DFT results

[hybrid DFT (HSE06)] an N vacancy with added H near the interface of Al2SiO5 on GaN(0001), 0.8 Å into the GaN from interface 2, the N face, (000-1), of GaN against Al2SiO5 (remark: one site in one model; includes a wider rearrangement of the stack; the passivant doesn't stay bonded at the defect; its depth differs with its charge; not checked against measurements): H dissociation energy to an interstitial site 5.1 Å into GaN, EF at EV of GaN (positive if bound) = 1.22 eV, binding energy (positive if bound) relative to interstitial H 5.1 Å into the GaN, Fermi level at mid-gap of GaN = 1.54 eV
[hybrid DFT (HSE06)] Ga dangling bond with three N back-bonds plus an added H atom near the interface between HfO2 and GaN(0001), 0.7 Å into the GaN from interface 1, the Ga face, (0001), of GaN against HfO2 (remark: one site in one model; a lower structure may be missing; not checked against measurements): binding energy (positive if bound) relative to interstitial H 5.1 Å into the GaN, Fermi level at mid-gap of GaN = 0.27 eV, binding energy (positive if bound) relative to interstitial H 5.1 Å into the GaN, Fermi level at the CBM of GaN = 2.81 eV